Simulation summary

[r²SCAN, from the optical spectrum] Pd4 Te1 (Fdd2, no. 43): free-carrier plasma frequency ω_p = 3.45 eV
[PBEsol] Be4 Ru1(130) (Cmcm, no. 63): surface energy per unit area = 2.40 J m⁻²